DFT results

crystal  symmetry  case  functional  remark  result  lab value
Fe2Ir  Cmcm  (001) surface, 6.0 Å film  r²SCAN  not the ground state  computed band gap 0.00 eV  -
MgIn$_2$HfO$_6$  R3, no. 146  neutral antisite indium on the hafnium sublattice (In$_{\mathrm{Hf}}$), 40-atom simulation cell, with respect to the elemental phases  GGA-PBEsol  -  defect formation energy 7.48 eV  -
Rh$_4$CoGa$_5$ (110)  P4/mmm, no. 123  4.2 Å slab  HSE  -  computed band gap 0.00 eV  -
Ta$_5$Mo (100)  C2/m, no. 12  14.7 Å slab  GGA-PBEsol  -  DOS within ~0.2 eV of E$_F$ 0.901 states/eV per atom  -
ordered Cd$_{0.75}$Zn$_{0.25}$O  Cmmm, no. 65  neutral cadmium vacancy (V$_{\mathrm{Cd}}$) (site 2 of 2), 32-atom simulation cell, with respect to the elemental phases  r2SCAN+D4  -  defect formation energy 4.49 eV  -
CaWO$_4$  C2/c, no. 15  -  MGGAC  -  computed largest energy gap near the Fermi level 4.803 eV; computed energy separation between the highest filled and lowest empty states 4.803 eV  -
HfTe$_4$  C2/c, no. 15  -  HSE  -  DOS within ~0.4 eV of E$_F$ 0.141 states/eV per atom  -
Zr$_4$AuAs (101)  P4/mcc, no. 124  6.3 Å slab  LDA  -  DOS within ~0.2 eV of E$_F$ 1.246 states/eV per atom  -
ordered MgZr$_{0.5}$Ti$_{0.5}$ (110)  P4mm, no. 99  6.3 Å slab  WC  doubtful: it includes the strain energy of another functional's geometry  surface energy γ 1.38 J/m²  -
MoIr$_2$Al (110)  P4/mmm, no. 123  4.0 Å slab  rev-vdW-DF2  -  work function φ 5.05 eV  -
Ag$_5$Se$_2$S  Imm2, no. 44  -  HSE  -  DOS within ~0.2 eV of E$_F$ 0.411 states/eV per atom  -
Co$_6$BSn$_2$  Fm$\bar{3}$m, no. 225  -  r²SCAN  -  heat of formation 0.08 eV atom⁻¹  -
Ti$_4$CuBi$_2$ (101)  I4/mcm, no. 140  4.4 Å slab  MACE-MPA-0 (machine-learned potential)  -  surface energy γ 1.19 J/m²  -
TiCuAl  Amm2  Ag substituting for Cu (site 2 of 3), 1 in 12  r²SCAN  -  DOS within ~0.4 eV of E$_F$ 0.514 states/eV per atom; spin polarization near E$_F$ -2.60 %; net magnetic moment of the simulation cell (spin only) 15.93 μB; maximum atom-resolved spin moment 1.208 μB  -
Ga$_3$Al$_3$P$_2$As$_4$  Pmm2, no. 25  -  r²SCAN  -  heat of formation -0.57 eV atom⁻¹  -
Th$_2$NSbO  I$\bar{4}$m2, no. 119  -  GGA-PBEsol  -  c$_{13}$ 62.71 GPa; c$_{33}$ 154.7 GPa; c$_{44}$ 28.91 GPa; Poisson's ratio ν$_H$ in the Hill approximation 0.297; v$_L$ (polycrystal) 4.141 km/s; polycrystalline transverse sound velocity 2.225 km/s  -
SnGeSi4N8  I-4  neutral Si-on-N antisite (next to 2 Si), 28-atom cell  B3LYP  doubtful  computed largest energy gap near the Fermi level 1.479 eV  -
Zn$_3$Mo$_2$O$_9$  P2$_1$/m, no. 11  gallium substitutional on molybdenum (Ga$_{\mathrm{Mo}}$) (site 2 of 2), 1 in every 4 substituted  GGA-PBEsol  -  net magnetic moment of the simulation cell (spin only) 2.977 μB; maximum atom-resolved spin moment 0.570 μB  -
TiCo$_2$Al$_2$ (110)  I4mm, no. 107  11.9 Å slab  GGA-PBEsol  -  surface energy γ 2.14 J/m²  -
Hf2MoFe3  R-3m  W substituting for Mo, 1 in 4  PET-OMat-S (machine-learned potential)  not the ground state  substitution energy -0.02 eV  -
hcp Ag (10$\bar{1}$1)  -  10.9 Å slab  r2SCAN+D3(BJ)  -  surface energy γ 1.33 J/m²  Ag (Fm-3m): mean surface energy 1.14 J/m² (crystal-vapor)
ordered Cd$_{0.4}$Zn$_{0.6}$S$_{0.6}$Se$_{0.4}$  Imm2, no. 44  -  r²SCAN  -  computed largest energy gap near the Fermi level 1.617 eV; computed energy separation between the highest filled and lowest empty states 1.617 eV  -
Bi6Sb4SeS  C2/m  -  r²SCAN  -  average bond length from Se to its 6 closest atoms 3.124 Å; average bond length from S to its 6 closest atoms 3.060 Å  -
Nb11ReAl4  P1  middle pair  HSE  doubtful: it includes the strain energy of another functional's geometry  E$_{int}$ of the pair (< 0 for attraction) 0.036 eV  -
Sr$_2$CN$_2$F$_2$ (10$\bar{1}$1)  P$\bar{3}$m1, no. 164  9.6 Å slab  LDA  -  EA 1.44 eV  -
La$_3$ScO$_6$ (010)  Amm2, no. 38  14.0 Å slab  GGA-PBEsol  doubtful: the cell's symmetry or starting geometry may have kept it from a lower structure  computed band gap 2.83 eV  -
Y$_5$HfN$_6$ (010)  C2/m, no. 12  10.1 Å slab  HSE12s  doubtful: it includes the strain energy of another functional's geometry  surface energy γ 2.18 J/m²  -
ordered SnS$_{1.2}$Se$_{0.8}$  -  arsenic substitutional on sulfur (As$_{\mathrm{S}}$) (site 2 of 3) in a sheet, 1 in every 12 substituted  HSE12  doubtful  net magnetic moment of the simulation cell (spin only) 0.000 μB; maximum atom-resolved spin moment 0.000 μB  -
Rb$_2$NaMnF$_6$  -  slab model of the (100) surface, around 12 angstroms thick, outermost fluorine swapped out for hydrogen  HSE12  -  computed band gap 0.16 eV  -
La3LuO6  R-3  neutral La-on-Lu antisite (site 1 of 2), 40-atom cell, from the pure elements  r2SCAN+D4  -  defect formation energy 0.55 eV  -
Ti$_3$IrCo$_2$  P4/mmm, no. 123  -  r²SCAN  -  DOS within ~0.4 eV of E$_F$ 0.719 states/eV per atom; spin polarization near E$_F$ 49.26 %; maximum atom-resolved spin moment 1.407 μB  -
HfZr$_2$ (001)  Cmcm, no. 63  12.7 Å slab  r²SCAN  -  work function φ 4.33 eV  -